the reaction HCOOH* → COOH* + H* on Mo(110) precovered with 10.7 O per nm², 1.12 nm² cell by r2SCAN+rVV10//rev-vdW-DF2 (remark: the same calculation in rev-vdW-DF2 missed its lab check on clean surfaces' barriers; the layer rearranges into a lower form than its reference; the layer has a lower arrangement that the search missed; the barrier may be far too high, as the path may not begin at the reactant's lowest pose; counts from the reactant's rearranged layer; the top may be too high, as its layer is in a higher form than the reactant's) → activation energy from the adsorbed reactant 0.74 eV, reverse reaction barrier with respect to separately adsorbed products 1.50 eV
the reaction Ru(CH2CHCH2)2* → Ru(CH2CHCH2)(CH2CCH2)* + H* on Ru(0001) by r2SCAN+rVV10//rev-vdW-DF2 (remark: the same calculation in rev-vdW-DF2 missed its lab check; the barrier may be far too high, as the path may not begin at the reactant's lowest pose) → activation energy from the adsorbed reactant 0.68 eV
the reaction CH3C(C)CH2* → CH3C(C)CH* + H* on Rh(111) by optB88-vdW//rev-vdW-DF2 (remark: the same calculation in rev-vdW-DF2 missed its lab check) → activation energy from the adsorbed reactant 0.63 eV